Calculated properties

Formula  Space group  System  Functional  Remark  Result
Si₂Ta  P6₂22  freestanding 1.61 nm (101̄0) film, 23 atomic planes, both surfaces truncated at the Si plane 0.66 Å above the next Si plane  RPBE on rescaled r2SCAN geometries  not checked against measurements  formation energy per atom relative to the bulk compound at 0 K (chemical potential of excess atoms taken from silicon in the diamond structure) 0.203 eV/atom; 0 K surface excess energy per nominal area with a diamond-cubic silicon reservoir for off-stoichiometric atoms 1.78 J m-2
CTa  Fm3̄m  freestanding 0.67 nm (100) film, number of atomic layers N = 3  RPBE on rescaled r2SCAN geometries  not checked against measurements  formation energy per atom relative to the parent bulk crystal at 0 K 0.281 eV/atom; (E − E_bulk)/A at 0 K (A the nominal surface area) 1.34 J m-2
NTa  Fm3̄m  freestanding nanowire (growth direction [110], diameter 1.02 nm), 24 atoms/cell, cell formula Ta₁₂N₁₂  RPBE on rescaled r2SCAN geometries  not checked against measurements  formation energy per atom relative to the parent bulk crystal at 0 K 0.342 eV/atom; (E − E_bulk)/A at 0 K (A the nominal surface area) 1.29 J m-2